InGaZnO$_{4}$ in a low-density amorphous state at 5.24 g/cm³, In atom (bonded to 5 O at 2.07 to 2.29 Å), melt-quench model no. 5, without defects | r²SCAN (remark: such values missed their lab check, which had only other elements; a learned potential made the glass) | C_Q (e²qQ/h) of ¹¹⁵In -174 MHz | quadrupolar asymmetry 0.41